{"formula": "wurtzite AlN", "sg": "P6₃mc", "case": "Si–vacancy defect pair (Si_Al–V_N), charge +1, spin 1/2, about Cs symmetry, nucleus: Al with 3 N at 1.87 to 1.89 Å, 3.2 Å from the atom with the most spin", "xc": "r2SCAN on HSE06 geometries", "quadrupole coupling eQVzz/h of ²⁷Al [MHz]": 13.5, "net spin on the atom (in its Voronoi cell) [electrons]": 0.093}